Calculated properties

LiBiTe2 (lithium bismuth telluride) (R-3m, #166), neutral vacant Te site (Va_Te)
functional: r²SCAN+rVV10
vacancy-induced change in total magnetic moment: 0.00 μB

SrCu4P3 (strontium copper phosphide) (P4/mmm, #123)
functional: r²SCAN+rVV10
V/N: 15.1 A^3/atom

Sc16PdCu32Ga15 (Im-3m)
functional: r²SCAN
shear elastic modulus: 42 GPa
Young's modulus E: 112 GPa

WRh5 (Cmmm)
functional: r²SCAN
D_calc: 13.80 g/cc
energy above the convex hull of competing phases: 0 meV per atom
cohesive energy (E_coh): 6.06 eV per atom
DOS at the Fermi level: 0.71 per eV per atom